Simulation summary

## amorphous SiO₂ film surface with an areal OH density of 4.1/nm², reaction [C4H7O2]* + Hf(NMe2)4 → NMe2* + [C4H7O2]Hf(NMe2)3 (Hf(NMe2)4 = tetrakis(dimethylamido)hafnium) at a full inhibitor layer of butanoic acid (bound by nPrCOOH + OH* → C4H7O2* + H2O; 3.4 per nm²), less one molecule per cell,, 1.45 nm² cell, gas at 10 Pa
transition-state theory on HSE06-D3(BJ)//r2SCAN+rVV10 results
remark: not checked against measurements; a higher saddle may lie on the way; an unconfirmed saddle; one patch of a glass that a learned potential made; the slab has a lower form; with estimated vibrations
log10 k_fwd (k_fwd in s⁻¹, adsorbed reactant) at 250 °C: 0.3

## a-InGaZnO₄ (cooling rate 270 K/ps), O atom (bonded to 3 In; to 3 In and 1 Zn without the defect; 3.92 Å from the defect) at an O vacancy holding two H (charge 0; as two H on metals; the missing O was bonded to 1 In, 1 Ga and 2 Zn; nearest metals Ga at 1.9 Å, Zn at 2.1 Å, Zn at 3.1 Å, In at 3.3 Å and In at 3.4 Å)
HSE06 on r2SCAN geometries results
remark: such values missed their lab check; a learned potential made the glass; includes a lasting rearrangement of the glass
¹⁷O quadrupole coupling C_Q (eQV_zz/h): 4.96 MHz

## bare Ir(111) following sulfur adsorption, 7.9 × 10¹⁴ cm⁻² S added, reaction S(g) → S(surface), 0.76 nm² cell
rev-vdW-DF2//r2SCAN+rVV10 results
remark: r2SCAN+rVV10 missed its lab check
mean energy change of the reaction on going from zero to this coverage: -4.86 eV

## a-In–Ga–Zn–O with cation ratio In:Ga:Zn = 4:2:3, 13 O atoms (those within 4 Å of the defect) at an O vacancy (charge 0; the missing O was bonded to 3 In and 1 Zn; nearest metals In at 1.7 Å, In at 2.1 Å, Zn at 2.4 Å, In at 2.7 Å and Zn at 3.1 Å)
r2SCAN results
remark: not checked against measurements; a learned potential made the glass; it may ionize in a larger cell
mean O 1s binding energy shift in the initial-state approximation, relative to the same atoms without the defect: 0.05 eV

## NH₂ on O-precovered Mo(110) (half monolayer, threefold hollows, 2×1 periodicity), coverage 0.89 per nm², intact
vdW-DF2 results
remark: not checked against measurements
electronic adsorption energy ΔE_ads, exothermic negative: -3.00 eV

## Si-I, (Cᵢ + B_Si) complex, charge 0, spin 1/2, about C2v symmetry, nucleus: Si with 4 Si at 2.34 to 2.36 Å, 6.57 Å from the atom with the most spin, mean of 4 alike
HSE06 results
remark: rough, as it's sensitive to the k-mesh; the isotropic part lacks core polarization
²⁹Si isotropic hyperfine coupling constant: -5.45 MHz
²⁹Si anisotropic hyperfine parameter b (with A∥ = a + 2b): -0.42 MHz

## NTa₂ in P3̄1m, Al diffusion by exchange with a vacancy, on Ta's site, paired with a vacancy of Ta
RPBE on r2SCAN geometries results
remark: not checked against measurements
solute–vacancy binding energy (positive = attractive): 0.09 eV

## B4 ZnO with 6.25 uncompensated O vacancies per 100 O sites, stress-free, Zn48O45 cell
r2SCAN+rVV10 results
remark: not checked against measurements
longitudinal wave velocity along the c axis at constant electric displacement: 6.10 km/s